Q: What does GGA-PBEsol give for Ti6CN2 (P4_2/mnm)?
A: The elastic constant C33 is 435.6 GPa, the elastic constant C44 is 133.1 GPa, the Poisson's ratio (Hill average) is 0.245, the longitudinal speed of sound in a polycrystal is 8.860 km/s, the transverse speed of sound in a polycrystal is 5.147 km/s and the elastic Debye temperature is 736.8 K.

Task: estimate the OFR2 result for Y4TeSe2 (R-3m).
Answer: density of states within about 0.4 eV of the Fermi level 0.619 states/eV per atom

Task: estimate the r²SCAN+rVV10 result for the (101) surface of CaCoSb2 (P4/nmm) (7.8 Å film).
Answer: net magnetic moment 0.57 μB/atom

Task: estimate the rVV10 result for a Bi-on-S substitution (site 3 of 4) in PtHf3S8 (C2/m) (1 in every 24 substituted) (remark: doubtful: the k-mesh, or the interpolation on it, may be too coarse).
Answer: net spin moment of the cell 0.333 μB and largest spin moment on one atom 0.083 μB

Q: What does GGA-PBEsol give for Al3AgNi2 (P3m1)?
A: The density of states within about 0.4 eV of the Fermi level is 0.494 states/eV per atom.

Task: estimate the PET-OMat-S (machine-learned potential) result for a Ga-on-Ge substitution (site 4 of 7) in Ge13C (I-4m2) (1 in every 26 substituted).
Answer: substitution energy 0.18 eV

Q: What does GGA-PBEsol give for a (100) film of LaPtAuAl2 (about 9 Å thick (on the ordered crystal's own axes))?
A: The work function is 3.96 eV.

Task: estimate the BEEF-vdW result for the (001) surface plane of Ni7Co2Fe3 (C2) (d_slab = 6.0 Å) (remark: doubtful).
Answer: spin polarisation near the Fermi level -57.97 %

Task: estimate the GGA-PBEsol result for RuSn3Pb5 (Amm2).
Answer: density of states within about 0.4 eV of the Fermi level 0.578 states/eV per atom, shear modulus (Hill average) 13.10 GPa, Young's modulus (Hill average) 36.31 GPa, highest zone-centre vibration of the computed cell 171.2 cm⁻¹, Poisson's ratio (Hill average) 0.386 and longitudinal speed of sound in a polycrystal 2.612 km/s

Task: estimate the LDA result for neutral antisite Sn on the Ge sublattice (site 3 of 3) in SnGe3S2Se2 (R3m) (32 atoms per supercell, pure elements as reference) (remark: doubtful: it includes the strain energy of another functional's geometry).
Answer: formation energy -0.23 eV

Task: estimate the LDA result for a neutral Mg-on-Cu antisite in Mg3Y2Cu (R-3m) (24-atom cell).
Answer: density of states within about 0.4 eV of the Fermi level 0.970 states/eV per atom

Q: What does GGA-PBEsol give for a Na-on-Ba substitution in CoBaSO (P2_1/m) (1 in every 8 substituted) (remark: doubtful)?
A: The net spin moment of the cell is 0.394 μB and the largest spin moment on one atom is 1.772 μB.